Simulation summary

| crystal | system | theory | remark | initial average ICOHP of the back bonds to germanium and silicon left intact by the modification, for surface silicon that binds 1 of the introduced fluorine atoms [eV] | post-modification mean ICOHP of intact back-bonds to Ge and Si at surface Si sites with 1 added F [eV] |
|---|---|---|---|---|---|
| initially bare Si0.5Ge0.5(100), with buckled dimers (p(2×2)), after adsorbing 9.8 F per nm² | lateral cell area of 1.23 nm² | r²SCAN+rVV10 | a rebuilt layer, which a real surface needn't reach; from a provisional projection; one random arrangement of the alloy | -5.51 | -5.44 |